With HSE06, we obtain for Fe_C in diamond (carbon) (total magnetization (μB): 1 for q = +1, 0 for q = 0) (remark: such values missed their lab check) an emission FWHM at 0 K for electron capture in charge state +1 of 0.21 eV and a PL band width W(0 K) for hole capture by the 0 state of 0.20 eV. With HSE06, we obtain for Se_O in alpha-alumina (spin-polarized, total moment 1 μB at charge state +3 and 0 μB at charge state +2, not the lowest-energy structure but a metastable one at charge state +3) (remark: one charge is never the lowest (negative U); such values missed their lab check) an emission FWHM at 0 K for electron capture in charge state +3 of 0.72 eV. With HISS, we obtain for As_O in monoclinic hafnium oxide (O site, CN = 3 (Hf), d_avg = 2.08 Å, M = 1 μB (q = +2), 0 μB (q = +1), metastable at q = +1) (remark: it has rearranged away from the named sites; one charge is never the lowest (negative U); the host also self-traps holes; such values missed their lab check) a PL band width W(0 K) for hole capture by the +1 state of 0.51 eV. Calculations on Re_Zr in monoclinic zirconia [P2_1/c] (total magnetization (μB): 0 for q = +3, 1 for q = +2) with HISS (remark: such values missed their lab check) yield an emission FWHM at 0 K for electron capture in charge state +3 of 0.58 eV. With r²SCAN, we obtain for interstitial Ir in diamond cubic Si [Fd-3m] (net spin 0 μB at charge +1 and 1 μB at charge 0) (remark: the spin is unsure; such values missed their lab check) an emission FWHM at 0 K for electron capture in charge state +1 of 0.08 eV. With HSE06, we obtain for In on Si's site in 4H-SiC [P63mc] (on the hexagonal site of Si, net spin 1 μB at charge 0 and 0 μB at charge -1) (remark: such values missed their lab check) an emission FWHM at 0 K for electron capture in charge state 0 of 0.38 eV. Calculations on Ag_Ga in β-gallium oxide [C2/m] (on Ga bonded to 6 O at 2.00 Å on average, magnetization 2 μB per cell at charge 0 and 1 μB per cell at charge -1) with HISS (remark: such values missed their lab check) yield an emission FWHM at 0 K for electron capture in charge state 0 of 0.56 eV. With HISS, we obtain for Nb_Si in β-silicon nitride (total magnetization (μB): 1 for q = 0, 2 for q = -1) (remark: such values missed their lab check) an emission FWHM at 0 K for electron capture in charge state 0 of 0.54 eV and a PL band width W(0 K) for hole capture by the -1 state of 0.54 eV.